Simulation summary

According to RPBE-D3//r2SCAN+rVV10, the AsH3/amorphous SiO2 adsorption system, dried surface with strained, exposed silicon and 1.4 free OH per nm² (coverage 0.69 per nm², intact) (remark: the same calculation in r2SCAN+rVV10 missed its lab check; one small patch, and a learned potential made the glass; the surface is metastable, as it has a lower form) has an adsorption energy (negative if bound) of -0.35 eV.

At the r2SCAN+rVV10 level, Dy-doped monoclinic Hf0.5Zr0.5O2 (P21/c) with Dy on 18.8% of cation sites and charge-compensating vacancies on 4.69% of O sites (stress-free, one quasi-random Hf13Zr13Dy6O61 cell) (remark: not checked against measurements) shows a shortest edge of the pseudocubic cell of 5.189 Å, a middle edge of the pseudocubic cell of 5.221 Å and a longest edge of the pseudocubic cell of 5.329 Å.